Calculated properties

crystal  space group  case  method  remark  average outward relaxation of the first-neighbor shell around the defect [Å]  maximum displacement of a host atom from its unrelaxed position [Å]
RhAuCu4  F-43m, No. 216  neutral antisite Cu on the Rh sublattice, 24 atoms/cell  r2SCAN  -  -0.011  0.071
Ti2NbSn  Ama2, No. 40  neutral Ti vacancy (site 1 of 2), 32 atoms/cell  r2SCAN  -  0.008  0.191
Mo9NiSi6  C2, No. 5  neutral antisite Ni on the Mo sublattice (6-fold site), 32 atoms/cell  r2SCAN  -  -0.127  0.185
SrNbIr2Al  I-4m2, No. 119  neutral antisite Al on the Nb sublattice, 25 atoms/cell  r2SCAN  -  0.012  0.041
MgZn2Se3  I-4m2  neutral Se vacancy (next to 4 Zn), 30-atom cell  r2SCAN  -  -0.120  0.773
Au7AgIn6Sn2  Pmm2, No. 25  neutral Au vacancy (site 2 of 5), 32 atoms/cell  PBEsol  -  -0.074  0.286
ordered Cs0.5Na0.5C  Pbcm, No. 57  neutral C vacancy (5-fold site), 32 atoms/cell  r2SCAN  doubtful: a label or description may not fit the structure that was computed  -0.374  0.382
WMo2Se2Te4  P-6m2  neutral Mo vacancy, 36-atom cell  r²SCAN+rVV10  -  -0.078  0.252
RbBeI3  C2/m, No. 12  neutral I vacancy (3-fold site), 30 atoms/cell  r2SCAN  -  -0.101  0.517
Hf3Fe2Ni  P4/mmm, No. 123  neutral Ni vacancy, 24 atoms/cell  r2SCAN  -  -0.043  0.063
K2Po  Fm-3m  neutral K vacancy, 24-atom cell  r2SCAN  -  0.104  0.122
HfRh6Al5  C2/m, No. 12  neutral antisite Hf on the Al sublattice (site 2 of 3), 36 atoms/cell  r2SCAN  -  0.038  0.109
MgYNiCu  F-43m, No. 216  neutral Cu vacancy, 32 atoms/cell  r2SCAN  -  -0.022  0.153
LuCr4Al8  I4/mmm, No. 139  neutral antisite Lu on the Al sublattice (12-fold site), 26 atoms/cell  PBEsol  doubtful  0.055  0.111
Sc3Bi2Se  C2/m, No. 12  neutral Se vacancy, 36 atoms/cell  r2SCAN  -  0.081  0.109
Hf6CuAs2  P31m, No. 157  neutral antisite Hf on the As sublattice, 27 atoms/cell  r2SCAN  -  0.072  0.206
MgVGaO4  Imma, No. 74  neutral O vacancy (next to 1 Ga, 1 Mg and 2 V), 28 atoms/cell  r2SCAN  -  -0.070  0.301
HfMo2CrN4  Pm  neutral N vacancy (site 4 of 8), 32-atom cell  r2SCAN  -  0.074  0.267
TiSi5C6  R3, No. 146  neutral C vacancy (site 1 of 4), 48 atoms/cell  r2SCAN  -  -0.091  0.361
ScRh3B  Pm-3m, No. 221  neutral B vacancy, 35 atoms/cell  r2SCAN  -  -0.104  0.153
Hf2Zr2Al3  Cmmm, No. 65  neutral Zr vacancy, 28 atoms/cell  r2SCAN  -  0.023  0.096
Y2Co3ZnGe4  P-4m2, No. 115  neutral antisite Zn on the Y sublattice, 30 atoms/cell  r2SCAN  -  0.003  0.129
TaMoCN  P3m1, No. 156  neutral Mo vacancy (site 2 of 2), 32 atoms/cell  r2SCAN  -  0.059  0.144
MgY2SiO6  R-3  neutral Mg vacancy, 40-atom cell  r2SCAN  -  0.071  0.569
Cd2Hg3STe4  Cm, No. 8  neutral Hg vacancy (site 1 of 3), 30 atoms/cell  r2SCAN  -  -0.281  0.298
BaPd4SnP2  P4/mmm  neutral Ba vacancy, 32-atom cell  r2SCAN  -  -0.001  0.026
Rh5Sn  Cmmm  neutral Rh vacancy (site 1 of 3), 36-atom cell  r2SCAN  -  -0.033  0.128
SrCa2LaNi  P4/mmm  neutral Ni vacancy, 30-atom cell  r2SCAN  -  0.069  0.165
Sc3HfSn2C2  P3m1, No. 156  neutral Sc vacancy (site 3 of 3), 32 atoms/cell  r2SCAN  -  0.151  0.151
Sc3Ir2NiSn3  P31m  neutral Sn-on-Ir antisite, 27-atom cell  r2SCAN  -  0.140  0.271
TiPtNiZn  I-4m2  neutral Ti-on-Zn antisite, 32-atom cell  r2SCAN  -  0.016  0.043
ScHfZn2  P4/mmm, No. 123  neutral Sc vacancy, 32 atoms/cell  r2SCAN  -  -0.066  0.071